Calculated properties

CuAgAl₂S₂Te₂ (P1)
functional: GAM
bulk modulus K: 44 GPa

MgCo2AsP (Fmm2)
functional: MACE-MPA-0 (machine-learned potential)
bulk modulus K: 121 GPa

Zr₂WSi₂ (P4/mbm)
functional: PET-OMat-S (machine-learned potential)
bulk modulus K: 164 GPa

NaLa₂TlSe₄ (P2/m)
functional: WC
bulk modulus K: 40 GPa

Ag₂Cu₇ (C2/m)
functional: MACE-MPA-0 (machine-learned potential)
bulk modulus K: 114 GPa

AuCuGa₂O₄ (P-6m2)
functional: GGA-PBEsol
bulk modulus K: 172 GPa

Hf₂ZrTiN₂ (Amm2)
functional: GGA-PBEsol
bulk modulus K: 202 GPa

TaWMo₄ (Cmmm)
functional: PET-OMat-S (machine-learned potential)
bulk modulus K: 250 GPa

Fe9Al2Ga (Immm)
functional: GGA-PBEsol
bulk modulus K: 194 GPa

Cs₂MgI₄ (I4/mmm)
functional: GGA-PBEsol
bulk modulus K: 13 GPa

TaNb₃Sn₈ (P422)
functional: r²SCAN
bulk modulus K: 105 GPa

LaCuAu2 (Cmcm)
functional: r²SCAN
bulk modulus K: 84 GPa

Ti2CuAl4 (R3m)
functional: EAM (force field)
bulk modulus K: 70 GPa

ScTi₂PtN (I4/mcm)
functional: GGA-PBEsol
bulk modulus K: 190 GPa

CrAlF₆ (R-3)
functional: SevenNet-0 (machine-learned potential)
bulk modulus K: 38 GPa

FePd6Au5 (Cmmm)
functional: EAM (force field)
bulk modulus K: 180 GPa